| Compound | Space group | Functional | ΔEf [eV atom⁻¹] |
|---|---|---|---|
| C5H11N13O7 | P-1 | r2SCAN+rVV10 | -0.23 |
| BaZr2Bi2 | I4/mmm | r2SCAN+rVV10 | -0.62 |
| BaAlH4I | C2/m | DFT (r2SCAN) | -0.66 |
| Na2HoMoO4(PO4) | Ibca | DFT (r2SCAN) | -2.72 |
| Gd3SiI3 | I4_132 | r2SCAN+rVV10 | -1.31 |
| NaSnICl2 | P21/m | r2SCAN+rVV10 | -1.35 |
| Cs3K2PuF9 | P-3m1 | DFT (r2SCAN) | -3.27 |
| ErReB4 | Pbam | DFT (r2SCAN) | -0.67 |
| Sc2Pt2Ga3Si | Cm | DFT (r2SCAN) | -0.95 |
| PrCu4Al8 | I4/mmm | DFT (r2SCAN) | -0.34 |
| ScTi6Ge4 | R-3m | DFT (r2SCAN) | -0.64 |
| Ba4CaHf3O12 | Im-3m | DFT (r2SCAN) | -3.25 |
| Y3RuIr2In2Sn | Amm2 | DFT (r2SCAN) | -0.72 |
| PrRh2Si2 | I4/mmm | DFT (r2SCAN) | -1.14 |
| BaCa4Mg2 | Cmmm | DFT (r2SCAN) | 0.04 |
| PrBC | P2_12_12_1 | DFT (r2SCAN) | -0.46 |
| Ba2Eu(AsO4)2 | R-3m | DFT (r2SCAN) | -2.48 |
| K2Li2PaS4 | C2/m | DFT (r2SCAN) | -1.71 |
| YMg9Cu3 | C2/m | DFT (r2SCAN) | -0.06 |
| Rb2Te3 | Pnma | r2SCAN+rVV10 | -0.87 |
| LiNpF4 | C2/c | r2SCAN+U | -3.81 |
| MoFe3Pt4 | Pmma | DFT (r2SCAN) | -0.29 |
| K5SrTaP4 | Cc | r2SCAN+rVV10 | -0.78 |
| Rb2CePaS4 | P2/m | r2SCAN+rVV10 | -1.91 |
| C12H14Cu3I3N4S | P-1 | r2SCAN+rVV10 | -0.07 |
| Zr2As | I4/mmm | DFT (r2SCAN) | -1.01 |
| V4MoFe3 | Pmmm | DFT (r2SCAN) | -0.06 |
| PuRhAsH | P4/nmm | DFT (r2SCAN) | -0.90 |
| Y5Ni2Au | I4/mcm | DFT (r2SCAN) | -0.43 |
| (NH4)2ZnF4 | P2_1/c | r2SCAN+rVV10 | -1.30 |
| Zr2VCo2 | Immm | DFT (r2SCAN) | -0.19 |
| ordered Rb0.5K0.5OsO4 | I-4m2 | DFT (r2SCAN) | -1.36 |